Q: What does DFT-LDA give for the palladium ruthenium silicide PdRuSi2 (space group P4mm)?
A: The atomic volume is 13.2 Å^3/atom.

Q: What does rMS-RPBEl give for the zinc gold antimonide ZnAuSb (space group P63mc)?
A: The electronic DOS in a window of about ±0.2 eV centered on the Fermi energy is 0.377 states/eV per atom.